Computed values

Q: What does r²SCAN give for an O atom (bonded to 1 In and 2 Ga; 3.17 Å from the defect) at an O vacancy (charge +2; the missing O was bonded to 1 In, 1 Ga and 2 Zn; nearest metals In at 2.2 Å, Ga at 2.4 Å, Zn at 2.4 Å, Zn at 2.5 Å and In at 3.6 Å) in non-crystalline InGaZnO4 formed by cooling at 270 kelvin per picosecond (remark: such values missed their lab check; a learned potential made the glass)?
A: The oxygen-17 quadrupolar coupling C_Q is 5.97 MHz and the EFG asymmetry parameter η is 0.85.